Computed values

DFT (LDA) gives Ta(Nb) (6-fold site) in Dion–Jacobson layered perovskite CsSr2Nb3O10 (1 of 6 replaced) (remark: doubtful: it includes the strain energy of another functional's geometry) a substitution energy of -0.54 eV.

hybrid DFT (HSE06) gives the (100) surface of CaPdMnGe2 [I-4m2] (4.1 Å film) (remark: doubtful) a spin polarisation near the Fermi level of -5.49 %.

DFT (LDA) gives Sb substituting for Mg in Mg2PN3 [Cmc21] (12.5% Sb) a calculated gap between filled and empty levels of 0.133 eV.

DFT-PBEsol gives Ta(Hf)[0] (next to 4 C and 2 N) in orthorhombic C3 Hf2 N1 Ta2 [Pmmm, #47] (32-atom host supercell, chemical potentials taken from the elemental phases) a defect formation energy of 1.14 eV.

DFT-PBEsol predicts that the (100) surface of Ca2Ir2Ni [Immm] (4.3 Å film) has a work function of 3.24 eV.

DFT-PBEsol gives a tetragonal Al1 Mn1 Si1(001) slab [P4/nmm, #129] (thickness t = 5.7 Å) a work function of 4.52 eV.

DFT (LDA) gives orthorhombic ordered Sn0.25Ge0.75 [Imm2, #44] a density of states within about 0.2 eV of the Fermi level of 0.065 states/eV per atom.

DFT (LDA) gives a monoclinic Au1 Bi2 In6(100) slab [P2/m, #10] (thickness t = 13.4 Å) (remark: doubtful: it includes the strain energy of another functional's geometry) a surface energy of 0.61 J/m2.